Calculated properties

With DD-r2SCAN, we obtain for C on O's site next to interstitial H in alpha-Al2O3 (space group R-3c) (net spin 1 μB at charge -2 and 0 μB at charge -3) (remark: one charge is never the lowest (negative U); the pair isn't bound at some charges; such values missed their lab check) a vertical PL energy, conduction band electron captured by the defect at q = -2 of 1.01 eV, a vertical electron photoionization energy of the defect in charge state -3 of 5.97 eV, a vertical emission energy for radiative capture of a hole by the defect in charge state -3 of 4.18 eV and a vertical valence-band-to-defect transition energy, initial charge -2 of 9.14 eV.